First-principles data

r2SCAN meta-GGA gives the (100) surface of MnIr8 (I4/mmm) (ending in half a plane of MnIr2 over 3 Ir) a work function φ of 4.8 eV.
HSE06 hybrid DFT gives Te_{As}-Te_{As} in zinc-blende AlAs (remark: the host may rearrange around Te_As–Te_As(0); shallow levels aren't counted) a most negative thermodynamically stable charge state of 0 e.
r2SCAN+rVV10 predicts that a substitutionally disordered alloy of AgxCu1−xInSe2 (x = 0.5) (I-42d) has a mean nearest-neighbour Ag–Se distance of 2.62 Å and a mean nearest-neighbour Cu–Se distance of 2.42 Å.
r2SCAN+rVV10 predicts that CdAg3Cl8 (C2/m) has a calculated monolayer band gap of 0.00 eV.
r2SCAN+rVV10 gives the (001) surface of SnCaP (P4/nmm) (outermost layer Ca, subsurface P) a work function φ of 3.3 eV.
r2SCAN+rVV10 with HSE06 band edges predicts that the S_{P} defect in SnBa3P3 (P21/c) (site 4e at 0.26 0.7 0.87, in the growth that favours it most) has a defect formation energy E^f for a mid-gap Fermi level of 1.11 eV.
PBE0 predicts that La_{Hf}-Sc_{Hf} in polar orthorhombic HfO2 (Pca21) (remark: the host may rearrange around La_Hf–Sc_Hf(0)) has a complex binding energy for La_{Hf}⁰ + Sc_{Hf}⁰ ⇌ (La_{Hf}-Sc_{Hf})⁰ (positive means attraction) of 1.07 eV.
r2SCAN with HSE06 band edges gives vanadium at the Cu position in Cu2SrBaSe2F2 (P4mm) (in the growth that favours it most) a defect formation energy at the valence band maximum (q = -3) of 10.62 eV.
r2SCAN with HSE06 band edges predicts that the Vac_{V} defect in VK3O3S (P21/m) (in the growth that favours it most) (remark: further charges may be stable) has a defect formation energy at the valence band maximum (q = +1) of -1.25 eV and a defect formation energy at the valence band maximum (q = 0) of 1.79 eV.
HSE06 hybrid DFT predicts that the (112) surface of InPS4 (I-4) (ending in S over InP, from the bulk band edges) has an ionisation energy of 6.9 eV.
r2SCAN+rVV10 with HSE06 band edges predicts that the S_{O} defect in PbOHCl (C2/m) (in the growth that favours it most) has a defect formation energy E^f for a mid-gap Fermi level of 1.81 eV.
r2SCAN+rVV10 with HSE06 band edges gives the Ge_{P} defect in fibrous red P (P-1) (site 2i at 0.29 0.37 0.33, in the growth that favours it most) a defect formation energy E^f for a mid-gap Fermi level of 0.79 eV.
HSE06 hybrid DFT predicts that the (001) surface of Ba2SrRhO6 (C2/m) (ending in half a plane of Sr over O, from the bulk band edges) has a conduction band minimum below the vacuum level of 2.0 eV.
r2SCAN+U+rVV10 predicts that the (001) surface of Mo2MnF12 (P-1) (outermost layer F, subsurface F and F) has a change in distance of the outermost F atoms from the slab midplane on relaxation of 0.01 Å.
r2SCAN+rVV10 predicts that the (100) surface of In2BiS4 (P4/nnc) (outermost layer 2 S, subsurface BiIn2, from the bulk band edges) has a conduction band minimum below the vacuum level of 4.2 eV.
r2SCAN+rVV10 gives a substitutionally disordered alloy of PbxRh1−xSe (x = 0.933) (Fm-3m) a mean nearest-neighbour Pb–Se distance of 3.07 Å and a mean nearest-neighbour Rh–Se distance of 2.71 Å.
HSE06 hybrid DFT predicts that Ge_{Si}-Ge_{Si} in β-Si3N4 has a complex binding energy for Ge_{Si}⁰ + Ge_{Si}⁰ ⇌ (Ge_{Si}-Ge_{Si})⁰ (positive means attraction) of -0.05 eV and a complex binding energy for Ge_{Si}²⁻ + Ge_{Si}⁰ ⇌ (Ge_{Si}-Ge_{Si})²⁻ (positive means attraction) of 0.11 eV.
r2SCAN+rVV10 predicts that the (100) surface of RhSr2N (P4/mmm) (outermost layer half a layer of Sr, subsurface SrRhN) has a specific surface energy of 0.6 J m-2.
r2SCAN+U predicts that the (010) surface of NbCrCa2O6 (P21/c) (outermost layer 2 O, subsurface Ca) has a specific surface energy of 1.5 J m-2.
r2SCAN with HSE06 band edges predicts that interstitial Si in orthorhombic BeSiN2 (Pna21) (in the growth that favours it most) (remark: further charges may be stable) has a defect formation energy at the valence band maximum (q = -2) of 22.65 eV.
r2SCAN meta-GGA predicts that the (110) surface of Zn4RhSc (F-43m) (outermost layer half a layer of Zn, subsurface ScRhZn2) has a change in distance of the outermost Zn atoms from the slab midplane on relaxation of -0.01 Å.
r2SCAN with HSE06 band edges predicts that the O_{i} defect in Ti3GeO8 (C222) (in the growth that favours it most) has a defect formation energy E^f for a mid-gap Fermi level of 2.78 eV.
r2SCAN meta-GGA predicts that the (101) surface of GaMg2CuS4 (I-42m) (outermost layer half a layer of Cu, subsurface S) has a change in distance of the outermost Cu atoms from the slab midplane on relaxation of -0.97 Å.
r2SCAN meta-GGA gives a neutral Si vacancy in Sc2Ti2GeSi (P4mm) (Si-rich) a defect formation energy without geometry optimisation of 3.56 eV and a total magnetic moment change ΔM of 0.9 μ_B.